| formula | case | theory | Bader charge of Ru (ground state) [e] | Bader charge of Ru (with the core hole, counting its charge) [e] |
|---|---|---|---|---|
| clean RuAl(110) slab | surface Ru atom (bonded to 6 Al and 4 Ru, and to C and O of the adsorbate; 0.1 Å above the adsorbate-free surface's top heavy atom) beside intact adsorbed CF3COOH, θ = 1.00 nm⁻² | r2SCAN on r2SCAN+rVV10 geometries | -1.19 | -1.18 |
| (2×2)-O/Ru(0001) (0.25 ML, hcp hollow) | surface Ru atom (bonded to O and 9 Ru, and to N of the adsorbate; 0.9 Å below the adsorbate-free surface's top heavy atom) beside intact adsorbed HfCp(NMe2)3, θ = 0.99 nm⁻² | r2SCAN on r2SCAN+rVV10 geometries | 0.31 | 0.01 |